According to r2SCAN-L, TiMo2Si2Ge4 in C2, monoclinic (remark: doubtful: it includes the strain energy of another functional's geometry) has an energy of mixing from TiMo2Ge6 and TiMo2Si6 in the C222 structure of 27.39 meV/atom.